InAl7As7P (Cm) (at 8 GPa) was studied in r2SCANh, where its theoretical direct band gap equals 2.087 eV.
Cs2Rh2NiS4 (No. 67) (biaxially strained by -0.8% in the (001) plane) was studied in HSE, where its theoretical direct band gap equals 0.676 eV.
In3GaP3Sb (Cm) (-1.5% uniaxial strain along [010]) was studied in HSE, where its theoretical direct band gap equals 0.184 eV.
Within evGW@r2SCAN, BaCu2TiS4 (No. 23) (under 3 GPa) is found to have a theoretical direct band gap of 1.943 eV.
Within HSE03, Sn2As2Se5 (No. 164) (strained +1.5% in shear between [1-100] and [0001]) is found to have a theoretical direct band gap of 0.516 eV.
Within HSE12s, B6As5Sb (No. 8) (+2% biaxial (001) strain at constant perpendicular cell length) is found to have a theoretical direct band gap of 1.647 eV.
In6AlSb7 (No. 160) was studied in r²SCAN, where its theoretical direct band gap equals 0.220 eV.
Within HSE, Sn3PbTe4 (No. 221) is found to have a theoretical direct band gap of 0.218 eV.
Within DFT-LDA, Ca2ScO3F (No. 129) (keeping the Sr2ScO3F lattice) is found to have a theoretical direct band gap of 3.127 eV.
CsRbPb2Br6 (P4/mmm) (+2.4% shear strain between [110] and [001]) was studied in HSE, where its theoretical direct band gap equals 2.277 eV, its energy relative to the unstrained structure equals 0.313 meV atom⁻¹ and its shear stress equals 0.100 GPa.
Within HSE, NaBiSn2O6 (No. 12) is found to have a theoretical direct band gap of 3.586 eV and a hole effective mass (harmonic mean over directions) of 1.941 mₑ.
Within r2SCAN+D4, C2H5Cl (No. 14) (under 3 GPa) is found to have a theoretical direct band gap of 5.956 eV.
CuGa2PSe2 (No. 119) was studied in HSE, where its theoretical direct band gap equals 1.328 eV and its median photon energy hν for optical transitions equals 5.534 eV.
KTaO2 (No. 194) was studied in rMGGAC, where its theoretical direct band gap equals 1.688 eV.
ordered Mg0.125Zn0.875S0.875Se0.125 (No. 156) (keeping the CdZn7S7Se lattice) was studied in B3PW91, where its theoretical direct band gap equals 3.178 eV and its median photon energy hν for optical transitions equals 7.713 eV.
TiSi2O6 (No. 5) was studied in r²SCAN, where its theoretical direct band gap equals 4.842 eV.